Calculated properties

Q: What does BLYP give for Bi on the Sb site (BiSb) in Ga4 Ge1 Sb2 Se1 [No. 121] (substitution level 1/10)?
A: The computed HOMO-LUMO gap is 0.000 eV.

Task: estimate the hybrid DFT (HSE06) result for the (100) surface of CuGa2AsTe2 [I-4m2] (4.2 Å film).
Answer: E_vac − E_VBM 4.63 eV

Q: What does evGW0@PBEsol give for Ca on the Sn site (CaSn) in alpha-tin(II) sulfide [No. 62] (substitution level 1/16)?
A: The computed width of the largest electronic gap close to E_F is 1.271 eV and the computed HOMO-LUMO gap is 1.271 eV.
When undoped SnS (Pnma) is measured, the band gap is 1.07 eV.

Q: What does DFT (PBEsol) give for a neutral Co-on-Ru antisite in Ru4Ir4Co [I4/mmm] (27-atom cell, from the pure elements)?
A: The formation energy E_f is 0.20 eV.